fluorinated α-Al2O3(0001) with 15.3×10¹⁴ F/cm², reaction Al(CH3)2* + F* → Al vacancy + AlF(CH3)2(g) at a top Al atom (originally bonded to 3 O and 3 F), 1.37 nm² slab cell | rev-vdW-DF2//r2SCAN+rVV10 (remark: not checked against measurements) | desorption energy (E_des) of the etch product: 1.63 eV
Ga-substituted 4H-SiC (P63mc, 2.78% of C atoms replaced, dopant density 1.3×10²¹ cm⁻³), r2SCAN cell dimensions of the dopant-free crystal, periodic neutral dopants, h site 4-fold coordinated by Si, local point group 3m, spin-orbit effects excluded | HSE06 on r2SCAN geometries (remark: not checked against measurements; another form is close in energy, and other methods may prefer it; the valence band edge is ill-defined) | calculated mean energy of the majority-spin Ga p level in the gap (above the valence band edge): 0.61 eV | calculated bottom of the majority-spin Ga p level in the gap (above the valence band edge): 0.52 eV | calculated top of the majority-spin Ga p level in the gap (above the valence band edge): 0.64 eV | occupation of the in-gap majority-spin Ga p state: 100 % | share on Ga of the majority-spin Ga p level in the gap: 30 %
the reaction MoO2(acac)2* → MoO2(CH3C(O)CHC(CH2)O)(acac)* + H* on Mo(321), acac: acetylacetonate | harmonic transition-state theory on r2SCAN+rVV10//rev-vdW-DF2 (remark: the same calculation in rev-vdW-DF2 missed its lab check on barriers) | lg(k_fwd/s⁻¹) at 200 °C: 12.3 | lg(k_fwd/s⁻¹) at 300 °C: 12.4 | lg(k_fwd/s⁻¹) at 400 °C: 12.5 | log10(k_rev/s⁻¹) at 300 °C, per site at unit coverages: -4.9 | log10 of the probability of reaction per surface impingement from the gas at 300 °C: 0.0
gas-phase dissociative electron attachment e⁻ + BMe2(iPr) → BMe(iPr)⁻ + CH3 | PBE0-D3(BJ)//ωB97X-D3(BJ) (remark: not checked against measurements) | thermodynamic threshold energy at 0 K: 4.31 eV
gas-phase reaction AlH2(hfac) → Al(hfac) + H2, hfac: hexafluoroacetylacetonate | optB88-vdW//ωB97M-V (remark: the same calculation in ωB97M-V missed its lab check on main-group barriers) | enthalpy of activation at 298 K for a single step: 288.5 kJ mol⁻¹
gas-phase reaction Ga(NMe2)(OH)2 → Ga(NMe2)(OH) + OH | PBE0-D3(BJ) | length of the Ga-O bond to the dissociating ligand before dissociation: 1.777 angstrom | sum of Wiberg-Mayer bond orders to the leaving ligand: 0.84 | compliance-based force constant of the bond that breaks: 370 N/m | Bader fragment charge of the leaving ligand before dissociation: -0.65 e | unrelaxed electronic dissociation energy: 428 kJ mol⁻¹
GaN, F–S defect pair (F_{i}–S_{N}), charge 0, atom: Ga with 3 N at 1.92 to 1.93 Å and 1 S at 2.28 Å, 2.3 Å from the defect | HSE06 ΔSCF on r2SCAN geometries (remark: such values missed their lab check, which had only other elements) | Ga 2p binding energy shift with respect to the pristine bulk: 0.34 eV
the fourth intermediate in the aqueous cleavage of the Si-N bond of Si(NHSiH3)2F-NHSiH3 (a cluster model of silicon nitride) by water (helped by H3PO4), 3 further explicit waters, etchant at 1 mol/L, associative path; at this point: adduct | B3LYP-D4/C-PCM | Si–N_LG distance (LG: leaving group): 1.947 angstrom
reaction CH2CCCH2CHC* + O* → CH2CCCHCHC* + OH* on the Ir(211) surface | r2SCAN+rVV10//rev-vdW-DF2 (remark: the same calculation in rev-vdW-DF2 missed its lab check) | E_TS − E_IS, with the reactants adsorbed separately as the initial state: 1.23 eV
SiCl2F on Ni-terminated delta-Ni2Si(100) (axes b < a < c) | rev-vdW-DF2 (remark: this method missed its lab check) | formation energy (gas-phase reference states: HF, SiH4, HCl, H2): -4.31 eV
amorphous In-Ga-Zn-O (In:Ga:Zn = 2:1:2), O atom (neighbours Zn at 1.88 Å (which has 3 O), Zn at 1.94 Å (4 O), In at 2.03 Å (6 O); 3.02 Å from the defect) at an O vacancy (charge 0; the missing O was bonded to 1 In and 3 Zn; nearest metals Zn at 1.5 Å, Zn at 1.6 Å, In at 2.0 Å, Zn at 3.1 Å and Ga at 3.6 Å) | r2SCAN (remark: not checked against measurements; a learned potential made the glass; with the core hole its sign may differ) | initial-state contribution to the O 1s binding energy shift from the average over O atoms in the defect-free film: -0.51 eV | defect-induced initial-state shift in the O 1s binding energy of the same atom: -0.54 eV
isolated Ir⁰–Pt⁰ atom pair, lowest-energy electronic solution found, classical scattering integral over the repulsive part of the pair potential, energy as E_CM | scalar-relativistic MP2 (remark: not checked against measurements; less sure, as one determinant describes the pair poorly; far from CCSD(T), as second order isn't enough) | elastic momentum-transfer cross section Q_m at 100 eV: 5.40 Å² | elastic momentum-transfer cross section Q_m at 300 eV: 3.70 Å²
α-cristobalite SiO2(101) with 4.9 single silanols per nm², band of the Si-O stretch of O bonded to Hf and Si (mixed with the Hf-O stretch of O bonded to Hf and Si; one mode per cell) at the reacting site after the step O-H* + HfBr4 → O-HfBr3* + HBr, 1.6 nm² cell | PBEsol (remark: such values missed their lab check in r2SCAN+rVV10; the product may have lower forms) | harmonic frequency: 1004 cm⁻¹
bare Ru(0001), tetrakis(tert-butoxo)hafnium adsorbed on a full inhibitor layer of aniline (bound by aniline → C6H6N* + ½ H2; 1.9 per nm²), less one molecule per cell,, 1.57 nm² cell | rev-vdW-DF2//r2SCAN+rVV10 (remark: not checked against measurements) | molecular adsorption energy, E(surface + molecule) − E(surface) − E(molecule): -1.07 eV
reaction 12 Mo(s) + chd(g) → 6 Mo2C(s) + 4 H2(g), chd: 1,3-cyclohexadiene | RPBE//rev-vdW-DF2 (remark: not checked against measurements) | ΔE_rxn (electronic): -1.94 eV | Gibbs free energy change at 200 °C for gaseous reactants and products each at 1 bar: -4.47 eV | Gibbs free energy change at 300 °C for gaseous reactants and products each at 1 bar: -4.79 eV | Gibbs free energy change at 400 °C for gaseous reactants and products each at 1 bar: -5.13 eV
isolated Ne⁰–Al⁰ atom pair, most stable electronic state found, E = 0 for the dissociated atoms | scalar-relativistic r2SCAN (remark: not checked against measurements) | pair interaction energy at an interatomic distance of 0.4 Å: 633.8 eV | pair interaction energy at an interatomic distance of 0.45 Å: 466.1 eV | pair interaction energy at an interatomic distance of 0.5 Å: 354.5 eV | pair interaction energy at an interatomic distance of 0.6 Å: 225.9 eV | pair interaction energy at an interatomic distance of 0.7 Å: 148.8 eV | pair interaction energy at an interatomic distance of 0.8 Å: 88.31 eV
clean TiN(100) surface, reaction MoO2Cl2 → MoO2Cl* + Cl* at a full inhibitor layer of hexafluoroacetylacetone (enol) (bound by Hhfac → C5HO2F6* + ½ H2; 2.8 per nm²), 1.78 nm² supercell, gas pressure 10 Pa | transition-state theory on r2SCAN+rVV10 (remark: not checked against measurements; an unconfirmed saddle; with estimated vibrations) | log10 of the back-reaction rate constant in s⁻¹ at 400 °C: 11.3
amorphous HfO2 surface at a coverage of 6.7 OH per nm², Cl atom (in Cl5Si2; bonded to Si; one of 5 alike) of reacted Si2Cl6 (split into Cl5Si2 (on O) and Cl (with no bond to the surface)), surface coverage 0.84 nm⁻² | HSE06 ΔSCF on r2SCAN+rVV10 geometries (remark: not checked against measurements; one small patch, and a learned potential made the glass; other products may be lower) | ΔE_B(Cl 2p3/2) relative to Si-bonded Cl in Si2Cl6 gas: -1.70 eV
the gas-phase dissociative electron attachment e⁻ + BCl(NH2)2 → B(NH2)2 + Cl⁻ | ωB97M-V//ωB97X-D3(BJ) (remark: not checked against measurements) | thermodynamic threshold energy at 0 K: 1.81 eV
bixbyite In2O3 in Ia-3, interstitial H next to interstitial O, charge 0, spin 1/2, about C1 symmetry, nucleus: In with 7 O at 2.16 to 2.39 Å and 1 H at 2.43 Å, 2.18 Å from the atom with the most spin | DD-PBE0 on HSE06 geometries (remark: this charge is never the stable one; the isotropic part lacks core polarization) | isotropic hyperfine coupling constant a_iso for ¹¹⁵In: -135 MHz | ¹¹⁵In dipolar hyperfine coupling T (A∥ = A_iso + 2T): 3.03 MHz
surface dissociation step AlH2F* + * → AlH2* + F* on Al/Co-terminated CoAl(110) | r2SCAN+rVV10//rev-vdW-DF2 (remark: the same calculation in rev-vdW-DF2 missed its lab check; the slab's lower magnetic state isn't used) | E_a from the adsorbed reactant: 1.46 eV | transition-state energy relative to the gas-phase reactant: -2.55 eV
RuAl in Pm-3m, No. 221, Co diffusion by exchange with a vacancy, replacing aluminum, with an aluminum-site vacancy as its partner | optB86b-vdW on r2SCAN geometries (remark: the same calculation in r2SCAN missed its lab check; an upper bound; the vacancy wasn't relaxed in its final electronic state) | diffusion activation energy at constant vacancy concentration: 2.95 eV
polar orthorhombic (Pca21) ZrO2 with Ga on 3.12% of the cation sites and Ta on 3.12% of the cation sites, stress-free, one quasi-random Zr30GaTaO64 cell, lowest unconstrained path found for polarization reversal in 32 formula units | LDA (remark: not checked against measurements) | energy barrier to polarisation reversal, ΔE_b: 18.5 meV per formula unit
third intermediate in the aqueous cleavage of the Zn-O bond of Zn(OH)(H2O)2-OGa(OH)2(H2O) (a cluster model of an oxide of In, Ga, Zn or Sn, such as IGZO or ITO) by oxalic acid, 3 further explicit waters, etchant at 1 mol/L, a path on which the metal first binds the new group; at this point: with the bond whole and a new group other than water on the metal | B3LYP-D4/C-PCM | Zn–O_LG distance (LG: leaving group): 2.117 angstrom